Q: What does r2SCAN+rVV10 shifted to the HSE06 gap give for BaEuSiS4 in P21/m?
A: The refractive index at 589 nm (at 38° from a) is 2.24, the refractive index at 589 nm (along b) is 2.25 and the refractive index at 589 nm (at 20° from c) is 2.33.

Task: estimate the r2SCAN+U result for Rb2NaMoF6 in Fm-3m.
Answer: site moments (Mo) 1.74 μB and site moments (F) 0.03 μB